At the PET-OMat-S (machine-learned potential) level, InAlSb2 (P3m1) (on the lattice of GaAlSb2) shows a lowest optical phonon at the zone centre (negative if imaginary) of 18.89 cm⁻¹.
At the CHGNet 0.3.0+D3(BJ) (machine-learned potential) level, InS (C2/m) (+1% biaxial strain in the (010) plane) (remark: doubtful: it relaxed to a cell whose proportions differ from the given one's by over 8%) shows a lowest optical phonon at the zone centre (negative if imaginary) of 30.27 cm⁻¹.
According to LDA, InAlPBi (Pm) has a lowest optical phonon at the zone centre (negative if imaginary) of 16.47 cm⁻¹.
At the GGA-PBE level, Ga2NP (P-4m2) (-1.2% uniaxial strain along [100]) shows a lowest optical phonon at the zone centre (negative if imaginary) of 126.2 cm⁻¹.
At the PET-MAD-S 1.6 (machine-learned potential) level, BaAlSiH (P3m1) ((0001) biaxial strain, ε_∥ = -2.4%, ε_⊥ = 0) shows a lowest optical phonon at the zone centre (negative if imaginary) of 147.5 cm⁻¹.
According to r²SCAN, tetragonal strontium dicarbide (I4/mmm) (uniaxial strain ε = +1.5% along [110]) has a lowest optical phonon at the zone centre (negative if imaginary) of 173.8 cm⁻¹.
At the PBE+D3(BJ) level, SnSeTe (R3m) shows a lowest optical phonon at the zone centre (negative if imaginary) of 66.82 cm⁻¹.
At the GGA-PBEsol level, K2TiCl4Br2 (Imm2) shows a lowest optical phonon at the zone centre (negative if imaginary) of -27.62 cm⁻¹.